Within RPBE, a C dangling bond (backed by three Si) near the interface of SiO2 on the polar faces of 4H-SiC (0.8 Å into the 4H-SiC from interface 2, the C face, (000-1), of 4H-SiC against SiO2, total charge 0, reaction: C-H + H2O → C-OH + H2) (remark: one path at one site in one model; not checked against measurements) is found to have a transition state (TS) energy with the non-interacting neutral passivated defect and H₂O gas molecule as the reference of 6.55 eV and an E_final − [E(isolated neutral passivated site) + E(H₂O, gas)] of 2.87 eV.